r2SCAN+rVV10 run on gaseous acetonitrile (MeCN), N atom (bonded to C), isolated-molecule calculation finished: nitrogen–carbon bond length = 1.15 angstrom
r2SCAN+rVV10 run on α-cristobalite SiO2(101) with 4.9 NH2 per nm², N atom (in C9H24HfN3; bonded to 2 C and Hf; accepting an H bond from N) of the adsorbed product of the step N-H* + Hf(NEtMe)4 → N-Hf(NEtMe)3* + HNEtMe, coverage 0.61 per nm² (remark: one of several forms of this termination; the surface is metastable, as it has a lower form; the product may have lower forms) finished: nitrogen–carbon bond length = 1.46 angstrom, nitrogen–hafnium bond length = 2.06 angstrom, accepted H-bond length (H···acceptor, N donor) = 2.09 angstrom, height above the topmost non-hydrogen atom of the adsorbate-free surface = 2.2 angstrom
r2SCAN+rVV10 run on adsorbate-free Ir (111) facet, N atom (in C6H18HfN3; bonded to 2 C and Hf) of the adsorbed product of the step Hf(NMe2)4 → Hf(NMe2)3* + NMe2*, 0.98 nm⁻² coverage (remark: the product may have lower forms) finished: nitrogen–carbon bond length = 1.45 angstrom, nitrogen–hafnium bond length = 2.05 angstrom, height above the topmost non-hydrogen atom of the adsorbate-free surface = 3.9 angstrom
r2SCAN+rVV10 run on pristine C54 TiSi2(001), N atom (bonded to C and N, and to Ti of the surface) of intact adsorbed benzotriazole, 0.64 nm⁻² coverage (remark: the thin slab distorts; the surface is metastable, as it has a lower form) finished: nitrogen–carbon bond length = 1.39 angstrom, N–N bond length = 1.40 angstrom, N–Ti bond length to the surface = 2.16 angstrom, height above the topmost non-hydrogen atom of the adsorbate-free surface = 1.7 angstrom
r2SCAN+rVV10 run on gaseous tris(dimethylamido)bismuth (Bi(NMe2)3), N atom (bonded to 2 C and Bi; one of 3 alike), isolated-molecule calculation finished: nitrogen–carbon bond length = 1.45 angstrom, nitrogen–bismuth bond length = 2.15 angstrom
r2SCAN+rVV10 run on adsorbate-free W (110) facet, N atom (in C2H6N; bonded to 2 C, and to 2 W of the surface) of the adsorbed product of the step Hf(NMe2)4 → Hf(NMe2)3* + NMe2*, 0.88 nm⁻² coverage (remark: the product may have lower forms) finished: nitrogen–carbon bond length = 1.47 angstrom, minimum adsorbate–substrate bond length d(N–W) = 2.18 angstrom, longest N–W(surf) bond length = 2.28 angstrom, height above the topmost non-hydrogen atom of the adsorbate-free surface = 1.9 angstrom
r2SCAN+rVV10 run on hydroxylated hexagonal La2O3(0001) (10.0 OH/nm²), N atom (in C6H16HfN2; bonded to 2 C and Hf; one of 2 alike) of the adsorbed product of the step O-H* + O-Hf(NEtMe)3* → (O)2Hf(NEtMe)2* + HNEtMe (earlier: Hf(NEtMe)4 binds at O-H and loses NEtMe as HNEtMe), 0.83 nm⁻² coverage (remark: one of several forms of this termination; the surface is metastable, as it has a lower form; the product may have lower forms) finished: nitrogen–carbon bond length = 1.44 angstrom, nitrogen–hafnium bond length = 2.11 angstrom, height above the topmost non-hydrogen atom of the adsorbate-free surface = 2.8 angstrom
r2SCAN+rVV10 run on bare NiAl(110), N atom (bonded to 2 C and Hf; one of 2 alike) of intact adsorbed HfCp(NMe2)3, coverage 1.08 per nm² finished: nitrogen–carbon bond length = 1.45 angstrom, nitrogen–hafnium bond length = 2.05 angstrom, height above the topmost non-hydrogen atom of the adsorbate-free surface = 5.8 angstrom
r2SCAN+rVV10 run on Si(111), with one H on each top Si atom, N atom (in C9H24HfN3; bonded to 2 C and Hf; one of 3 alike) of the adsorbed product of the step Si-H* + Hf(NEtMe)4 → Si-Hf(NEtMe)3* + HNEtMe, coverage 0.87 per nm² (remark: the product may have lower forms) finished: nitrogen–carbon bond length = 1.45 angstrom, nitrogen–hafnium bond length = 2.01 angstrom, height above the topmost non-hydrogen atom of the adsorbate-free surface = 3.8 angstrom
r2SCAN+rVV10 run on β-Si3N4(0001) with 6.0 NH2 and 6.0 NH per nm², N atom (bonded to 2 C and Al; accepting an H bond from N; one of 3 alike) of intact adsorbed Al(NMe2)3, coverage 0.67 per nm² finished: nitrogen–carbon bond length = 1.45 angstrom, nitrogen–aluminum bond length = 1.84 angstrom, accepted H-bond length (H···acceptor, N donor) = 2.24 angstrom, height above the topmost non-hydrogen atom of the adsorbate-free surface = 2.3 angstrom
r2SCAN+rVV10 run on gaseous tris(dimethylamino)(methyl)silane (SiMe(NMe2)3), N atom (bonded to 2 C and Si; one of 3 alike), isolated-molecule calculation finished: nitrogen–carbon bond length = 1.45 angstrom, nitrogen–silicon bond length = 1.72 angstrom
r2SCAN run on 4H-silicon carbide, P_Si–N_i center, 4H host, defect with charge 0 and Cs point-group symmetry finished: bond length r(N–C) in the defect centre = 1.421 angstrom, bond length r(P–N) in the defect centre = 1.567 angstrom, net μ_spin = 0 Bohr magnetons
r2SCAN+rVV10 run on AlN(10-10) with 1 ML of NH2 on Al and 1 ML of H on N (1 ML = one per top-layer atom of that element), N atom (in C9H24HfN3; bonded to 2 C and Hf; one of 3 alike) of the adsorbed product of the step N-H* + Hf(NEtMe)4 → N-Hf(NEtMe)3* + HNEtMe, 1.08 nm⁻² coverage (remark: the product may have lower forms) finished: nitrogen–carbon bond length = 1.46 angstrom, nitrogen–hafnium bond length = 2.13 angstrom, height above the topmost non-hydrogen atom of the adsorbate-free surface = 2.1 angstrom
r2SCAN+rVV10 run on bare, unpassivated NiSi(010) (space group No. 62, Pnma setting, b shortest), N atom (bonded to 2 C and Si, and to Si of the surface) of intact adsorbed SiH3(NiPr2), 0.89 nm⁻² coverage (remark: the thin slab distorts; the surface is metastable, as it has a lower form) finished: nitrogen–carbon bond length = 1.52 angstrom, nitrogen–silicon bond length = 1.84 angstrom, N–Si bond length to the surface = 2.17 angstrom, height above the topmost non-hydrogen atom of the adsorbate-free surface = 2.3 angstrom
r2SCAN+rVV10 run on adsorbate-free Cu (111) facet, N atom (in C2H6N; bonded to 2 C, and to 2 Cu of the surface) of the adsorbed product of the step Ti(NMe2)4 → Ti(NMe2)3* + NMe2*, 1.14 nm⁻² coverage (remark: the product may have lower forms) finished: nitrogen–carbon bond length = 1.46 angstrom, minimum adsorbate–substrate bond length d(N–Cu) = 2.01 angstrom, longest N–Cu(surf) bond length = 2.02 angstrom, height above the topmost non-hydrogen atom of the adsorbate-free surface = 1.7 angstrom
r2SCAN+rVV10 run on adsorbate-free Mo (110) facet, N atom (in C2H6N; bonded to 2 C, and to 2 Mo of the surface) of the adsorbed product of the step SiMe3(NMe2) → SiMe3* + NMe2*, 0.89 nm⁻² coverage (remark: the product may have lower forms) finished: nitrogen–carbon bond length = 1.47 angstrom, N–Mo bond length to the surface = 2.21 angstrom, height above the topmost non-hydrogen atom of the adsorbate-free surface = 1.8 angstrom